DFT results

Pd$_{2}$InF$_{7}$ [P2$_{1}$2$_{1}$2]
functional: DFT (r2SCAN)
crystal density: 5.43 g cm⁻³
energy above the convex hull of competing phases: 11 meV atom⁻¹
cohesive energy: 3.63 eV/atom

SrMo2SnAs6 [P-3m1]
functional: DFT (r2SCAN)
crystal density: 6.29 g cm⁻³
energy above the convex hull of competing phases: 295 meV atom⁻¹
cohesive energy: 3.52 eV/atom
electronic DOS g(E$_{F}$): 0.36 per eV per atom

La$_{6}$O$_{8}$(O$_{2}$) [P$\bar{1}$]
functional: DFT (r2SCAN)
crystal density: 6.29 g cm⁻³
energy above the convex hull of competing phases: 28 meV atom⁻¹
cohesive energy: 6.70 eV/atom

Ag$_{2}$ZnCoS$_{3}$ [Pm]
functional: r2SCAN+rVV10
crystal density: 5.81 g cm⁻³
energy above the convex hull of competing phases: 78 meV atom⁻¹
cohesive energy: 3.61 eV/atom
electronic DOS g(E$_{F}$): 0.10 per eV per atom

Al2SnO4 [P21/c], no spin
functional: r2SCAN+rVV10
crystal density: 4.99 g cm⁻³
cohesive energy: 5.99 eV/atom

K$_{2}$Ba$_{3}$Nb$_{2}$Re$_{2}$O$_{13}$ [Cmcm]
functional: DFT (r2SCAN)
crystal density: 6.88 g cm⁻³
energy above the convex hull of competing phases: 46 meV atom⁻¹
cohesive energy: 5.90 eV/atom

SrMoC [P4/nmm]
functional: DFT (r2SCAN)
crystal density: 4.39 g cm⁻³
cohesive energy: 4.87 eV/atom

Ag$_{5}$H$_{2}$F$_{12}$ [P2$_{1}$/c]
functional: DFT (r2SCAN)
crystal density: 5.29 g cm⁻³
energy above the convex hull of competing phases: 5 meV atom⁻¹
cohesive energy: 2.95 eV/atom

Cs$_{2}$PbSn [C2/c]
functional: r2SCAN+rVV10
crystal density: 5.12 g cm⁻³
energy above the convex hull of competing phases: 18 meV atom⁻¹
cohesive energy: 2.44 eV/atom

arsenic monoselenide [C2/m]
functional: r2SCAN+rVV10
crystal density: 4.78 g cm⁻³
cohesive energy: 2.96 eV/atom
observed: AsSe (monoclinic, P21/c): density 4.811 g/cm³

Ga$_{3}$Br$_{5}$ [C2/m]
functional: r2SCAN+rVV10
crystal density: 3.95 g cm⁻³
energy above the convex hull of competing phases: 76 meV atom⁻¹
cohesive energy: 2.77 eV/atom

Sn2VO6 [Pnnm]
functional: r2SCAN+U+rVV10
crystal density: 6.31 g cm⁻³
energy above the convex hull of competing phases: 22 meV atom⁻¹

MgPNS$_{2}$ [R$\bar{3}$]
functional: r2SCAN+rVV10
crystal density: 2.40 g cm⁻³
energy above the convex hull of competing phases: 140 meV atom⁻¹
cohesive energy: 4.10 eV/atom

ScIrO$_{4}$ [P2$_{1}$/c]
functional: DFT (r2SCAN)
crystal density: 7.46 g cm⁻³
energy above the convex hull of competing phases: 29 meV atom⁻¹
cohesive energy: 5.81 eV/atom

Sr$_{2}$LaO$_{3}$ [Pnma]
functional: DFT (r2SCAN)
crystal density: 4.87 g cm⁻³
energy above the convex hull of competing phases: 89 meV atom⁻¹
cohesive energy: 5.61 eV/atom
electronic DOS g(E$_{F}$): 0.12 per eV per atom

Mn$_{2}$CoB$_{4}$ [Pmmm]
functional: DFT (r2SCAN)
crystal density: 6.32 g cm⁻³
energy above the convex hull of competing phases: 60 meV atom⁻¹
cohesive energy: 5.44 eV/atom
electronic DOS g(E$_{F}$): 0.42 per eV per atom

HfSnWSe$_{6}$ [P1]
functional: r2SCAN+rVV10
crystal density: 6.98 g cm⁻³
energy above the convex hull of competing phases: 38 meV atom⁻¹
cohesive energy: 4.69 eV/atom
electronic DOS g(E$_{F}$): 0.03 per eV per atom

MgBe$_{8}$C$_{3}$N$_{2}$ [P$\bar{3}$m1]
functional: DFT (r2SCAN)
crystal density: 2.70 g cm⁻³
energy above the convex hull of competing phases: 11 meV atom⁻¹
cohesive energy: 5.22 eV/atom

InSbO4 [P21/c], no spin
functional: DFT (r2SCAN)
crystal density: 6.94 g cm⁻³
cohesive energy: 4.43 eV/atom
observed: InSbO4 (monoclinic): density 6.89 g/cm³

ZrNiAg2 [P4/nmm]
functional: DFT (r2SCAN)
crystal density: 9.15 g cm⁻³
energy above the convex hull of competing phases: 116 meV atom⁻¹
cohesive energy: 4.13 eV/atom
electronic DOS g(E$_{F}$): 0.69 per eV per atom

PdGaS$_{3}$ [P2/m]
functional: r2SCAN+rVV10
crystal density: 4.36 g cm⁻³
energy above the convex hull of competing phases: 46 meV atom⁻¹
cohesive energy: 3.90 eV/atom

YCo$_{3}$Si [I4mm]
functional: DFT (r2SCAN)
crystal density: 6.63 g cm⁻³
energy above the convex hull of competing phases: 85 meV atom⁻¹
cohesive energy: 4.94 eV/atom
electronic DOS g(E$_{F}$): 0.60 per eV per atom

HfNi2N [P21/c]
functional: DFT (r2SCAN)
crystal density: 11.37 g cm⁻³
energy above the convex hull of competing phases: 54 meV atom⁻¹
cohesive energy: 6.03 eV/atom
electronic DOS g(E$_{F}$): 0.69 per eV per atom

Ti$_{3}$NbP$_{5}$ [P2$_{1}$/m]
functional: r2SCAN+rVV10
crystal density: 4.61 g cm⁻³
energy above the convex hull of competing phases: 68 meV atom⁻¹
cohesive energy: 5.45 eV/atom
electronic DOS g(E$_{F}$): 0.60 per eV per atom

CaIn2TiO6 [Pca21]
functional: DFT (r2SCAN)
crystal density: 5.64 g cm⁻³
energy above the convex hull of competing phases: 62 meV atom⁻¹
cohesive energy: 5.45 eV/atom

Sn$_{3}$Se$_{5}$ [P2$_{1}$/m]
functional: r2SCAN+rVV10
crystal density: 5.83 g cm⁻³
energy above the convex hull of competing phases: 24 meV atom⁻¹
cohesive energy: 3.42 eV/atom
electronic DOS g(E$_{F}$): 0.26 per eV per atom

CuHgCl$_{4}$ [P2$_{1}$/c]
functional: r2SCAN+rVV10
crystal density: 5.13 g cm⁻³
energy above the convex hull of competing phases: 81 meV atom⁻¹
cohesive energy: 2.41 eV/atom

NaAgSiF$_{6}$ [Pnma]
functional: DFT (r2SCAN)
crystal density: 4.07 g cm⁻³
energy above the convex hull of competing phases: 11 meV atom⁻¹
cohesive energy: 4.44 eV/atom

CrP$_{2}$N$_{5}$ [C2/m]
functional: r2SCAN+rVV10
crystal density: 3.16 g cm⁻³
energy above the convex hull of competing phases: 168 meV atom⁻¹
cohesive energy: 4.73 eV/atom

LaSc$_{2}$N$_{3}$ [Imm2]
functional: DFT (r2SCAN)
crystal density: 5.49 g cm⁻³
energy above the convex hull of competing phases: 102 meV atom⁻¹
cohesive energy: 6.25 eV/atom

Nd2NiMnO6 [C2/m]
functional: r2SCAN+U
crystal density: 7.29 g cm⁻³

Mg$_{2}$SnMoSe$_{6}$ [P2$_{1}$/m]
functional: r2SCAN+rVV10
crystal density: 5.41 g cm⁻³
energy above the convex hull of competing phases: 88 meV atom⁻¹
cohesive energy: 3.79 eV/atom
electronic DOS g(E$_{F}$): 0.21 per eV per atom